Rb2LaBiTe2S2 in P2/m
functional: DFT (PBEsol)
remark: doubtful: the cell and its end members may not have kept one structure
alloy formation enthalpy from the P2/m parent compounds Rb2LaBiTe4 and Rb2LaBiS4: 37.55 meV/atom

Sn5Si3 in Cm
functional: r2SCAN+rVV10
calculated band gap: 0.15 eV